Simulation summary

HISS+SOC predicts that monoclinic Ta5Sb in P2/m has an electronic density of states near the Fermi level (within about 0.2 eV) of 0.530 states/eV per atom.

DFT-r2SCAN predicts that Ni2Sn3 in P-3m1 (on the lattice of Ni2In3) has an electronic density of states near the Fermi level (within about 0.2 eV) of 0.476 states/eV per atom.

GAM predicts that Ba2Ag4Sn3As in P-4m2 has an electronic density of states near the Fermi level (within about 0.2 eV) of 0.565 states/eV per atom.

DFT-HSE06 gives tetragonal Ru8Si in I4/mmm (uniaxially strained by -2.4% along [110]) an electronic density of states near the Fermi level (within about 0.2 eV) of 0.623 states/eV per atom, a strain energy Es of 9.044 meV per atom and a uniaxial stress σ (positive in tension) of -9.032 GPa.

DFT-r2SCAN predicts that PtAl4Ga in P4/mmm has an electronic density of states near the Fermi level (within about 0.2 eV) of 0.257 states/eV per atom.

rev-vdW-DF2 predicts that monoclinic TiMn2S6 in C2/m (under 4 GPa pressure) has an electronic density of states near the Fermi level (within about 0.2 eV) of 0.396 states/eV per atom, an electron spin polarization in an energy window around EF of -25.26 % and a max. atomic spin moment ms of 2.489 μB.

DFT-PBEsol predicts that rhombohedral CaYB2S6 in R-3 (under 1 GPa pressure) has an electronic density of states near the Fermi level (within about 0.2 eV) of 0.680 states/eV per atom.

HSE12s predicts that ZrTi5C4 in P3m1 has an electronic density of states near the Fermi level (within about 0.2 eV) of 0.224 states/eV per atom.

DFT-HSE06 predicts that cubic TiIr in Pm-3m has an electronic density of states near the Fermi level (within about 0.2 eV) of 0.771 states/eV per atom.

vdW-DF-cx gives orthorhombic Sn3S in Pmm2 (+3% biaxial strain parallel to (001)) (remark: doubtful: the k-mesh, or the interpolation on it, may be too coarse) an electronic density of states near the Fermi level (within about 0.2 eV) of 0.432 states/eV per atom and an average band velocity magnitude at EF of 7.299 10⁵ m/s.

DFT-HSE06 predicts that tetragonal Ti2CoPd in P4/mmm has an electronic density of states near the Fermi level (within about 0.2 eV) of 0.707 states/eV per atom and an average band velocity magnitude at EF of 3.022 10⁵ m/s.

DFT-r2SCAN predicts that Zr2V2C3N in R-3m has an electronic density of states near the Fermi level (within about 0.2 eV) of 0.360 states/eV per atom, a VRH shear modulus G of 167.1 GPa, a Hill-averaged Young's modulus of 414.2 GPa, an elastic modulus C11 of 466.9 GPa, an elastic modulus C12 of 122.3 GPa and an elastic modulus C13 of 189.3 GPa.

DFT-HSE06 gives tetragonal MnCo2Ga3 in P4/mmm an electronic density of states near the Fermi level (within about 0.2 eV) of 0.243 states/eV per atom, an electron spin polarization in an energy window around EF of -16.22 % and a max. atomic spin moment ms of 4.247 μB.

DFT-r2SCAN predicts that tetragonal W3Ag2Ni in P4/mmm has an electronic density of states near the Fermi level (within about 0.2 eV) of 0.775 states/eV per atom, a VRH shear modulus G of 64.00 GPa, a Hill-averaged Young's modulus of 175.3 GPa, an elastic modulus C11 of 446.6 GPa, an elastic modulus C12 of 114.7 GPa and an elastic modulus C13 of 154.0 GPa.

DFT-PBEsol gives trigonal Cr2Fe in P-3m1 an electronic density of states near the Fermi level (within about 0.2 eV) of 0.988 states/eV per atom, an average band velocity magnitude at EF of 3.285 10⁵ m/s, an electron spin polarization in an energy window around EF of 38.28 %, a max. atomic spin moment ms of 1.841 μB and a total-energy difference E − E_Fmmm of 55.02 meV per atom.

PBEsol+SOC gives tetragonal CuTe in P4/nmm an electronic density of states near the Fermi level (within about 0.2 eV) of 0.557 states/eV per atom.

vdW-DF3-opt2 predicts that rhombohedral Sb3S4 in R-3m has an electronic density of states near the Fermi level (within about 0.2 eV) of 0.392 states/eV per atom.

DFT-r2SCAN gives CoPt2Pd5 in I4/mmm (remark: doubtful) an electronic density of states near the Fermi level (within about 0.2 eV) of 1.191 states/eV per atom and an electron spin polarization in an energy window around EF of -36.19 %.

r²SCAN+rVV10 predicts that trigonal Ti2ZrSe5Te in P3m1 (+3% biaxial strain parallel to (0001)) (remark: doubtful: the average over energy may be far from the value at the Fermi level itself, and can even change the other way) has an electronic density of states near the Fermi level (within about 0.2 eV) of 0.221 states/eV per atom.

DFT-HSE06 gives SrMgHg2In2 in P-3m1 (on the lattice of SrMgAg2In2) an electronic density of states near the Fermi level (within about 0.2 eV) of 0.315 states/eV per atom.

mBEEF gives cubic EuCoZn3 in Pm-3m (under 15 GPa pressure) (remark: doubtful) an electronic density of states near the Fermi level (within about 0.2 eV) of 0.545 states/eV per atom, an electron spin polarization in an energy window around EF of 43.27 % and a max. atomic spin moment ms of 6.719 μB.

BLYP predicts that AgAl2S4 in P-42m has an electronic density of states near the Fermi level (within about 0.2 eV) of 0.702 states/eV per atom.

DFT-HSE06 predicts that cubic TaNbNiAl in F-43m has an electronic density of states near the Fermi level (within about 0.2 eV) of 1.182 states/eV per atom and an average band velocity magnitude at EF of 2.727 10⁵ m/s.

LAK predicts that Rh3IrAl4 in P4/mmm (at 10 GPa) has an electronic density of states near the Fermi level (within about 0.2 eV) of 0.228 states/eV per atom.

DFT-HSE06 predicts that monoclinic Ir2NiAg3 in C2/m has an electronic density of states near the Fermi level (within about 0.2 eV) of 0.500 states/eV per atom.

DFT-HSE06 predicts that tetragonal Pt4Au3Sn in I4/mmm (with the lattice vectors of Pt4Cu3Sn) has an electronic density of states near the Fermi level (within about 0.2 eV) of 0.240 states/eV per atom.

DFT-PBEsol predicts that hexagonal Ni2Te in P63/mmc has an electronic density of states near the Fermi level (within about 0.2 eV) of 0.824 states/eV per atom, a VRH shear modulus G of 26.03 GPa, a Hill-averaged Young's modulus of 73.37 GPa, an elastic modulus C11 of 173.2 GPa, an elastic modulus C12 of 154.5 GPa and an elastic modulus C13 of 101.7 GPa.

SCAN predicts that orthorhombic Co6PdNi in Pmm2 has an electronic density of states near the Fermi level (within about 0.2 eV) of 0.760 states/eV per atom, an electron spin polarization in an energy window around EF of -63.82 % and a max. atomic spin moment ms of 1.903 μB.

DFT-r2SCAN gives trigonal CaYZn2Ga2 in P-3m1 an electronic density of states near the Fermi level (within about 0.2 eV) of 0.379 states/eV per atom.

sX-LDA predicts that hexagonal Ti4GaSn in P-6m2 has an electronic density of states near the Fermi level (within about 0.2 eV) of 0.591 states/eV per atom.

DFT-r2SCAN predicts that tetragonal Fe5PtCoNi3 in P4mm (+1.6% biaxial strain parallel to (001)) has an electronic density of states near the Fermi level (within about 0.2 eV) of 0.642 states/eV per atom, an electron spin polarization in an energy window around EF of -61.93 % and a max. atomic spin moment ms of 3.199 μB.

DFT-PBEsol predicts that orthorhombic HfMoFe in Imma has an electronic density of states near the Fermi level (within about 0.2 eV) of 0.935 states/eV per atom.